Calculated properties

HSE06 run on vacancy-ordered double perovskite Cs2TcCl6 (space group Fm-3m, no. 225) finished: calculated Eg = 3.26 eV
HSE06 run on 1T-Nb2CS2 (space group P-3m1, no. 164) finished: calculated Eg = 0.00 eV; vs experimental value: Nb2CS2 (MXene): band gap 0 eV (a metal, no gap)
r²SCAN run on VRuIr2 (space group Ama2, no. 40) finished: calculated Eg = 0.00 eV
r²SCAN+U run on CrAsO4 (space group Cmmm, no. 65) finished: calculated Eg = 1.69 eV
HSE06 run on C8H10CdCl2N4 (space group Pc, no. 7) finished: calculated Eg = 4.93 eV
r²SCAN run on Sr2AlTaO6 (space group P4/mmm) finished: calculated Eg = 1.49 eV
HSE06 run on Ba2CeCu2Te5 (space group C2/m, no. 12) finished: calculated Eg = 0.00 eV
HSE06 run on InCr(BO3)2 (space group R-3, no. 148) finished: calculated Eg = 5.02 eV
HSE06 run on Cs2PbCrCl6 (space group I4/m, no. 87) finished: calculated Eg = 2.59 eV
HSE06 run on Rb4NaF6 (space group R-3c, no. 167) finished: calculated Eg = 0.00 eV
HSE06 run on KVO2(SO4)·H2O (space group P212121, no. 19) finished: calculated Eg = 3.08 eV
r²SCAN run on MgPdZn6 (space group C2/m, no. 12) finished: calculated Eg = 0.00 eV